{"compound": "a-Ga-Zn-O (cation ratio Ga:Zn = 5:1)", "system": "Ga atom (bonded to 4 O; 3.43 Å from the defect) at an O vacancy (charge 0; the missing O was bonded to 3 Ga; nearest metals Ga at 1.5 Å, Ga at 1.6 Å, Ga at 2.2 Å, Ga at 3.4 Å and Ga at 3.7 Å)", "method": "LAK on r²SCAN geometries", "remark": "such values missed their lab check; a learned potential made the glass", "⁷¹Ga C_Q [MHz]": -18.2}
{"compound": "amorphous In-Ga oxide (In:Ga = 1:1)", "system": "Ga atom (bonded to 5 O and 1 H; to 5 O without the defect; 1.97 Å from the defect) at interstitial H (charge -1; as H on metal; nearest metals Ga at 1.6 Å, Ga at 2.0 Å, Ga at 2.8 Å, In at 3.2 Å and In at 3.2 Å)", "method": "HSE06 on r²SCAN geometries", "remark": "such values missed their lab check; a learned potential made the glass; usually not the lowest form at this charge", "⁷¹Ga C_Q [MHz]": 15.8}
{"compound": "amorphous In-Ga-Zn-O (In:Ga:Zn = 1:1:4)", "system": "Ga atom (bonded to 4 O; 3.73 Å from the defect) at an O vacancy holding one H (charge -1; as H on metal; the missing O was bonded to 1 In and 2 Zn; nearest metals Zn at 1.9 Å, Zn at 1.9 Å, In at 2.5 Å, Zn at 3.0 Å and Ga at 3.1 Å)", "method": "HSE06 on r²SCAN geometries", "remark": "such values missed their lab check; a learned potential made the glass; metals trap two of the electrons, and in HSE06 such forms are almost never as stable as charge +1; includes a lasting rearrangement of the glass", "⁷¹Ga C_Q [MHz]": -14.1}
{"compound": "amorphous In-Ga-Zn-O (In:Ga:Zn = 1:1:2)", "system": "Ga atom (with a share of the trapped electrons; neighbours O at 1.90, 1.93 and 2.06 Å; nearest metal Zn at 2.67 Å; 3.5 Å from the defect) at an O vacancy holding one H (charge -1; as H on metal; the missing O was bonded to 2 Ga and 1 Zn; nearest metals Ga at 1.6 Å, Zn at 2.0 Å, In at 3.0 Å, Zn at 3.2 Å and Zn at 3.4 Å)", "method": "HSE06 on r²SCAN geometries", "remark": "such values missed their lab check; a learned potential made the glass; it may ionize in a larger cell; metals trap two of the electrons, and in HSE06 such forms are almost never as stable as charge +1; includes a lasting rearrangement of the glass; the sign means little, as η is near 1", "⁷¹Ga C_Q [MHz]": 21.7, "quadrupolar asymmetry": 0.94}
{"compound": "low-density non-crystalline InGaZnO4 (mass density 4.75 g/cm³)", "system": "Ga atom (bonded to 4 O; 3.63 Å from the defect) at an O vacancy holding one H (charge +1; as H on metal; the missing O was bonded to 1 In, 1 Ga and 2 Zn; nearest metals Zn at 1.7 Å, Zn at 1.9 Å, Ga at 2.2 Å, In at 2.5 Å and Zn at 3.1 Å)", "method": "LAK on r²SCAN geometries", "remark": "such values missed their lab check; a learned potential made the glass", "⁷¹Ga C_Q [MHz]": 15.2}
{"compound": "amorphous In-Ga-Zn-O (In:Ga:Zn = 4:2:3)", "system": "Ga atom (bonded to 5 O; 3.31 Å from the defect) at an O vacancy holding one H (charge -1; as H on metal; the missing O was bonded to 2 In and 2 Zn; nearest metals In at 2.1 Å, Zn at 2.2 Å, Zn at 2.3 Å, In at 2.4 Å and In at 2.8 Å)", "method": "LAK on r²SCAN geometries", "remark": "such values missed their lab check; a learned potential made the glass; it may ionize in a larger cell; metals trap two of the electrons, and in HSE06 such forms are almost never as stable as charge +1", "⁷¹Ga C_Q [MHz]": 16.0}
{"compound": "a-Ga-Zn-O (cation ratio Ga:Zn = 1:1)", "system": "Ga atom (bonded to 4 O; to 5 O without the defect; 3.98 Å from the defect) at interstitial H (charge -1; as H on metal; nearest metals Zn at 1.7 Å, Zn at 1.9 Å, Zn at 2.3 Å, Zn at 2.8 Å and Zn at 3.0 Å)", "method": "r2SCAN meta-GGA", "remark": "such values missed their lab check; a learned potential made the glass; usually not the lowest form at this charge; includes a lasting rearrangement of the glass", "⁷¹Ga C_Q [MHz]": -24.0, "quadrupolar asymmetry": 0.80}
{"compound": "a-In-Ga-O (cation ratio In:Ga = 3:1)", "system": "Ga atom (bonded to 5 O at 1.90 to 1.98 Å), defect-free quenched configuration #2", "method": "r2SCAN meta-GGA", "remark": "such values missed their lab check; a learned potential made the glass", "⁷¹Ga C_Q [MHz]": 12.2, "quadrupolar asymmetry": 0.04}
{"compound": "a-Ga-Zn-O (cation ratio Ga:Zn = 2:1)", "system": "Ga atom (bonded to 4 O at 1.81 to 1.91 Å) (the higher in coupling of 2 such), defect-free quenched configuration #2", "method": "r²SCAN with semicore states", "remark": "such values missed their lab check; a learned potential made the glass", "⁷¹Ga C_Q [MHz]": 30.4}
{"compound": "amorphous In-Ga-Zn oxide (In:Ga:Zn = 1:4:1)", "system": "Ga atom (bonded to 4 O; 2.46 Å from the defect) at interstitial H (charge +1; as a hydroxyl; nearest metals Ga at 2.5 Å, In at 2.7 Å, Ga at 2.8 Å, In at 3.1 Å and Ga at 3.2 Å)", "method": "LAK on r²SCAN geometries", "remark": "such values missed their lab check; a learned potential made the glass", "⁷¹Ga C_Q [MHz]": -10.6}
{"compound": "amorphous In-Ga-Zn oxide (In:Ga:Zn = 1:3:6)", "system": "Ga atom (bonded to 4 O; to 5 O without the defect; 3.36 Å from the defect) at interstitial H (charge +1; as a hydroxyl; nearest metals Zn at 2.4 Å, Ga at 2.5 Å, Zn at 2.6 Å, Zn at 2.8 Å and Zn at 2.9 Å)", "method": "HSE06 on r²SCAN geometries", "remark": "such values missed their lab check; a learned potential made the glass; the sign means little, as η is near 1", "⁷¹Ga C_Q [MHz]": 11.9}
{"compound": "a-In-Ga-O (cation ratio In:Ga = 1:2)", "system": "Ga atom (bonded to 4 O; to 5 O without the defect; 3.27 Å from the defect) at an O vacancy holding two H (charge 0; as two H on metals; the missing O was bonded to 1 In and 2 Ga; nearest metals Ga at 1.9 Å, In at 2.4 Å, In at 3.1 Å, Ga at 3.3 Å and Ga at 3.4 Å)", "method": "HSE06 on r²SCAN geometries", "remark": "such values missed their lab check; a learned potential made the glass; includes a lasting rearrangement of the glass", "⁷¹Ga C_Q [MHz]": 14.8}
{"compound": "a-Ga-Zn-O (cation ratio Ga:Zn = 1:2)", "system": "Ga atom (neighbours O at 1.83, 1.84 and 1.84 Å; H at 1.68 Å; nearest metal Zn at 3.01 Å; 1.68 Å from the defect) at an O vacancy holding one H (charge -1; as H on metal; the missing O was bonded to 2 Ga and 1 Zn; nearest metals Zn at 1.6 Å, Ga at 1.8 Å, Zn at 3.0 Å, Ga at 3.2 Å and Zn at 3.3 Å)", "method": "LAK on r²SCAN geometries", "remark": "such values missed their lab check; a learned potential made the glass; metals trap two of the electrons, and in HSE06 such forms are almost never as stable as charge +1", "⁷¹Ga C_Q [MHz]": 14.3, "quadrupolar asymmetry": 0.39}
{"compound": "amorphous In-Ga-Zn-O (In:Ga:Zn = 4:1:1)", "system": "Ga atom (bonded to 5 O at 1.87 to 2.00 Å), defect-free quenched configuration #3", "method": "HSE06 on r²SCAN geometries", "remark": "such values missed their lab check; a learned potential made the glass", "⁷¹Ga C_Q [MHz]": 14.6}
{"compound": "a-Ga-Zn-O (cation ratio Ga:Zn = 1:5)", "system": "Ga atom (bonded to 4 O; 3.68 Å from the defect) at interstitial H (charge -1; as H on metal; nearest metals Zn at 1.7 Å, Zn at 1.8 Å, Zn at 2.6 Å, Zn at 3.3 Å and Zn at 3.3 Å)", "method": "r2SCAN meta-GGA", "remark": "such values missed their lab check; a learned potential made the glass; usually not the lowest form at this charge; the sign means little, as η is near 1", "⁷¹Ga C_Q [MHz]": -15.1, "quadrupolar asymmetry": 0.94}
{"compound": "amorphous In-Ga-Zn-O (In:Ga:Zn = 3:1:2)", "system": "Ga atom (bonded to 4 O; 3.17 Å from the defect) at an O vacancy holding two H (charge 0; as two H on metals; the missing O was bonded to 2 In, 1 Ga and 1 Zn; nearest metals In at 2.1 Å, In at 2.1 Å, Ga at 2.3 Å, Zn at 2.8 Å and Ga at 3.3 Å)", "method": "LAK on r²SCAN geometries", "remark": "such values missed their lab check; a learned potential made the glass; includes a lasting rearrangement of the glass", "⁷¹Ga C_Q [MHz]": -14.8}
{"compound": "amorphous form of Ga2O3", "system": "Ga atom (bonded to 5 O; 3.51 Å from the defect) at interstitial H (charge -1; as H on metal; nearest metals Ga at 1.6 Å, Ga at 2.1 Å, Ga at 2.8 Å, Ga at 2.8 Å and Ga at 3.5 Å)", "method": "HSE06 on r²SCAN geometries", "remark": "such values missed their lab check; a learned potential made the glass; usually not the lowest form at this charge", "⁷¹Ga C_Q [MHz]": 7.3}
{"compound": "amorphous In-Ga-Zn oxide (In:Ga:Zn = 1:3:2)", "system": "Ga atom (bonded to 4 O; 3.70 Å from the defect) at an O vacancy (charge 0; the missing O was bonded to 1 In, 1 Ga and 2 Zn; nearest metals Ga at 1.5 Å, Zn at 1.5 Å, Zn at 2.3 Å, In at 2.7 Å and Ga at 3.4 Å)", "method": "LAK on r²SCAN geometries", "remark": "such values missed their lab check; a learned potential made the glass", "⁷¹Ga C_Q [MHz]": -9.2}
{"compound": "amorphous In-Ga-Zn-O (In:Ga:Zn = 2:1:1)", "system": "Ga atom (bonded to 4 O; 2.59 Å from the defect) at interstitial H (charge -1; as a hydroxyl; nearest metals Ga at 2.4 Å, Zn at 2.6 Å, Ga at 2.6 Å, Ga at 2.6 Å and In at 2.9 Å)", "method": "HSE06 on r²SCAN geometries", "remark": "such values missed their lab check; a learned potential made the glass; the structure isn't a minimum in HSE06; metals trap two of the electrons, and in HSE06 such forms are almost never as stable as charge +1; includes a lasting rearrangement of the glass", "⁷¹Ga C_Q [MHz]": -7.9}
{"compound": "a-In-Ga-O (cation ratio In:Ga = 1:5)", "system": "Ga atom (bonded to 4 O; to 5 O without the defect; 2.35 Å from the defect) at an O vacancy (charge 0; the missing O was bonded to 4 Ga; nearest metals Ga at 1.3 Å, Ga at 1.6 Å, Ga at 2.3 Å, Ga at 2.3 Å and Ga at 3.4 Å)", "method": "HSE06 on r²SCAN geometries", "remark": "such values missed their lab check; a learned potential made the glass; the sign means little, as η is near 1", "⁷¹Ga C_Q [MHz]": -14.0}
{"compound": "amorphous In-Ga-Zn-O (In:Ga:Zn = 5:1:6)", "system": "Ga atom (bonded to 4 O; 3.78 Å from the defect) at interstitial H (charge +1; as a hydroxyl; nearest metals Zn at 2.6 Å, Ga at 2.7 Å, Zn at 2.8 Å, Zn at 2.8 Å and In at 2.9 Å)", "method": "r2SCAN meta-GGA", "remark": "such values missed their lab check; a learned potential made the glass; the sign means little, as η is near 1", "⁷¹Ga C_Q [MHz]": 24.2, "quadrupolar asymmetry": 0.93}
{"compound": "a-In-Ga-O (cation ratio In:Ga = 2:1)", "system": "Ga atom (bonded to 4 O at 1.83 to 1.86 Å), defect-free quenched configuration #1", "method": "LAK on r²SCAN geometries", "remark": "such values missed their lab check; a learned potential made the glass", "⁷¹Ga C_Q [MHz]": 25.7}